Calculated properties

O on Pt(111) exposed to 30 L O2 at 700 K by kinetic Monte Carlo on BEEF-vdW (VASP) => oxygen coverage 0.003 ML
O on Co(0001) exposed to 10 L O2 at 300 K by kinetic Monte Carlo on r²SCAN (our DFT code) => oxygen coverage 0.26 ML